Calculated properties

Q: What does r2SCAN+SOC give for Ag5AuSn2 (space group Amm2) (remark: doubtful: it includes the strain energy of another functional's geometry)?
A: The energy of mixing from Au3Sn and Ag3Sn in the Cmcm structure is -6.026 meV/atom.

Q: What does r2SCAN+SOC give for Ag2AuSn (space group Cmcm) (remark: doubtful: it includes the strain energy of another functional's geometry)?
A: The energy of mixing from Au3Sn and Ag3Sn in the Cmcm structure is -17.23 meV/atom.